Simulation summary

Calculations on AuP2 in P21/c with HSE06 yield a calculated Eg of 0.52 eV.
Calculations on a neutral Te vacancy (VTe) in Ag3Sb4Te8 in C2/m (μ_Te at the Te-rich limit) with r2SCAN+rVV10 yield an E_f of 0.95 eV.
Calculations on the (2-1-12) surface of Hf6CN in P-31c with the study of a molecule's splitting in DFT (r2SCAN, on a path from the gas that only a learned potential relaxed) (remark: on (2−1−12)) yield an Ea(H2(g) dissociative adsorption, r2SCAN) of 0 eV.
Calculations on Ni7RhSi16 in Fm-3m with r2SCAN yield a ΔEf of -0.37 eV per atom.
Calculations on ordered Mg0.25Hg0.5Zn0.25Te in I-4 with r2SCAN+rVV10 yield a density ρ of 6.38 g/cm3, a formation energy ΔEcp relative to the most competing phases of 13 meV atom⁻¹ and a cohesive energy of 2.33 eV per atom.
With r2SCAN, we obtain for a (110) slab of MgIrO4 in P2/c a ΔE_ads of undissociated H2 at the r²SCAN level of -0.20 eV.
Calculations on TiCr3Ge2C2 in P3m1 with PBEsol yield a density ρ of 6.83 g/cm3, a formation energy ΔEcp relative to the most competing phases of 4 meV atom⁻¹ and a density of states at the Fermi level of 0.58 per eV per atom.
With r2SCAN, we obtain for a (11-20) slab of ordered Hf0.25Zr0.75 in P63/mmc a surface energy γ of 1.82 J/m^2.